Crystal	Symmetry	Case	Method	Remark	Result
MgCd2SeTe2	Cm	at 8 GPa	r²SCAN+rVV10	-	calculated band gap 1.9 eV
CaLaPdZn2	Imm2	-	DFT (PBEsol)	-	density of states within about 0.2 eV of the Fermi level 0.667 states/eV per atom; shear modulus (Hill average) 24.83 GPa; Young's modulus (Hill average) 65.70 GPa; Poisson's ratio (Hill average) 0.323; longitudinal speed of sound in a polycrystal 3.862 km/s; transverse speed of sound in a polycrystal 1.974 km/s
ordered InAl0.5Ga0.5O3	Cm, no. 8	-	r²SCAN+D3(BJ)	-	electron effective mass 0.28 m_e
In2ScYN4	R-3m, no. 166	-	MACE-MPA-0 (machine-learned potential)	without LO-TO splitting	highest zone-center phonon 491 cm-1
Nb4Zr	R-3m, no. 166	-	DFT (PBEsol)	-	volume 18 Å³/atom
Ta5Mo2	R-3m	-	r2SCAN meta-GGA	-	density 15.08 g/cm³; mean distance to the nearest neighbour 2.728 Å; lattice constant a 4.625 Å; mean distance from the Ta site to its first shell of neighbours 2.955 Å
ordered In0.5Ga0.5As0.75Sb0.25	P3m1, no. 156	uniaxial [1-100] strain of +1.6%, laterally clamped	r²SCAN+D3(BJ)+SOC	-	energy relative to the unstrained cell 2.120 meV/atom; uniaxial stress, positive in tension 1.560 GPa
ordered In0.25Al0.75P0.25As0.75	Pmm2, no. 25	under uniaxial strain of -2% in the [010] direction	r2SCAN meta-GGA	-	static dielectric constant 11
In4P3N	R3m, no. 160	-	optB88-vdW	-	density of states within about 0.2 eV of the Fermi level 0.062 states/eV per atom
ordered Cs0.5Rb0.5CaAs	P4mm, no. 99	-	r2SCAN meta-GGA	-	electron effective mass 0.25 m_e
AlLiCs2Cl6	Fm-3m, no. 225	biaxially strained by +0.75% in the (111) plane	HSE06+BSE	-	binding energy of the lowest direct exciton 0.879 eV; refractive index at 589 nm with excitons 1.865
Hg4PbS4Se	R3m, no. 160	-	PET-OMAD-S (machine-learned potential)	without LO-TO splitting	highest zone-center phonon 258 cm-1